Calculated properties

Calculations on CuRu<sub>4</sub>Ti<sub>3</sub> (R-3m) with r2SCAN yield a density of states within about 0.2 eV of the Fermi level of 0.642 states/eV per atom.
Calculations on Al<sub>3</sub>As<sub>5</sub>Sb<sub>2</sub> (I-4m2) (at 3 GPa) with optB88-vdW yield a density of states within about 0.2 eV of the Fermi level of 0.172 states/eV per atom.
Calculations on AgPd2Sn (P4mm) with SCAN yield a density of states within about 0.2 eV of the Fermi level of 0.460 states/eV per atom.
Calculations on MnP-type NiSi (Pnma) (-2% uniaxial strain along [100]) with HSE12 yield a density of states within about 0.2 eV of the Fermi level of 0.176 states/eV per atom, an energy relative to the unstrained cell of 2.297 meV/atom and a uniaxial stress, positive in tension of -2.743 GPa.
Calculations on Lu2NiZn (Fm-3m) with r2SCAN+rVV10 yield a density of states within about 0.2 eV of the Fermi level of 0.505 states/eV per atom and a mean Fermi velocity of 5.392 10⁵ m/s.
Calculations on PdAuAgIn (I-4m2) with optB86b-vdW yield a density of states within about 0.2 eV of the Fermi level of 0.379 states/eV per atom and a mean Fermi velocity of 9.571 10⁵ m/s.
With HSE06, we obtain for Au<sub>2</sub>CuMg<sub>3</sub> (Cmmm) a density of states within about 0.2 eV of the Fermi level of 0.256 states/eV per atom.
With MGGAC, we obtain for Co<sub>2</sub>FeNiZr<sub>2</sub> (C2/m) a density of states within about 0.2 eV of the Fermi level of 0.806 states/eV per atom, a spin polarisation near the Fermi level of -6.52 % and a largest spin moment on one atom of 2.703 μB.
Calculations on InPd<sub>3</sub> (Pm-3m) (+1.5% biaxial strain in the (111) plane) with LDA yield a density of states within about 0.2 eV of the Fermi level of 0.816 states/eV per atom, a mean Fermi velocity of 3.556 10⁵ m/s, an energy relative to the unstrained cell of 6.193 meV/atom and a mean in-plane stress, positive in tension of 4.167 GPa.
With optPBE-vdW, we obtain for bcc K (+2% biaxial strain in the (001) plane) a density of states within about 0.2 eV of the Fermi level of 0.747 states/eV per atom, a mean Fermi velocity of 8.246 10⁵ m/s, a Drude plasma energy (mean over directions) of 4.215 eV, a Drude plasma energy (in the basal plane) of 4.216 eV, a Drude plasma energy (along c) of 4.211 eV and a resistivity times mean free path, ρλ (mean over directions) of 21.91 10⁻¹⁶ Ω m². Experimentally, unstrained K (Im-3m) has a plasma energy of 3.94 eV (from optical plasma edge, core polarisation neglected), a plasma energy of 3.9 eV and a plasma energy of 3.84 eV (300 K, extrapolated from infrared, Drude fit from infrared).
Calculations on AlMo<sub>4</sub>N<sub>2</sub>Si (P-6m2) (on the lattice of Ti4AlSiN2) with v2-sregTM yield a density of states within about 0.2 eV of the Fermi level of 0.977 states/eV per atom.
With TPSS, we obtain for Al<sub>2</sub>CNTa<sub>4</sub> (P-3m1) a density of states within about 0.2 eV of the Fermi level of 0.268 states/eV per atom.
Calculations on SrPtAl2Si (I4mm) with optB88-vdW yield a density of states within about 0.2 eV of the Fermi level of 0.375 states/eV per atom.
With rev-vdW-DF2, we obtain for AuB<sub>2</sub>Hf<sub>2</sub> (Cmmm) a density of states within about 0.2 eV of the Fermi level of 0.404 states/eV per atom.
With HSE06, we obtain for La2ScSi2 (Immm) a density of states within about 0.2 eV of the Fermi level of 0.703 states/eV per atom.
Calculations on HfMoTaW (Pm) (on the lattice of TiTaWMo) with LDA yield a density of states within about 0.2 eV of the Fermi level of 0.901 states/eV per atom and a mean Fermi velocity of 4.817 10⁵ m/s.
With LDA+SOC, we obtain for AlNb<sub>3</sub>W<sub>2</sub> (P4/mmm) a density of states within about 0.2 eV of the Fermi level of 0.621 states/eV per atom.
With r2SCAN+rVV10, we obtain for C<sub>2</sub>PSbSc<sub>4</sub> (P-6m2) a density of states within about 0.2 eV of the Fermi level of 0.223 states/eV per atom.
With r2SCAN, we obtain for BGaTi (P-6m2) (+1% biaxial strain in the (0001) plane) a density of states within about 0.2 eV of the Fermi level of 0.154 states/eV per atom, a mean Fermi velocity of 3.224 10⁵ m/s, an energy relative to the unstrained cell of 3.409 meV/atom and a mean in-plane stress, positive in tension of 4.314 GPa.
With TM, we obtain for NbSbZr (I4/mmm) a density of states within about 0.2 eV of the Fermi level of 0.569 states/eV per atom.
With r2SCAN, we obtain for AgCu<sub>2</sub>Zn (P4/mmm) a density of states within about 0.2 eV of the Fermi level of 0.277 states/eV per atom.
With HSE06, we obtain for Au<sub>3</sub>CaSc<sub>2</sub> (P4/mmm) a density of states within about 0.2 eV of the Fermi level of 0.482 states/eV per atom.
With HSE06, we obtain for La4Mg3Ga (R-3m) a density of states within about 0.2 eV of the Fermi level of 0.891 states/eV per atom.
Calculations on NTa (P-62m) (+1.6% biaxial strain in the (0001) plane) with WC yield a density of states within about 0.2 eV of the Fermi level of 0.102 states/eV per atom, an energy relative to the unstrained cell of 12.49 meV/atom and a mean in-plane stress, positive in tension of 10.66 GPa.